Simulation summary

Experimentally, unstrained C (graphite, P63/mmc) has a band gap of 0.0 eV (0 K). Within HISS, graphite (C) (space group No. 194) (+1.5% [1-100] uniaxial strain) is found to have a calculated band gap of 0.00 eV.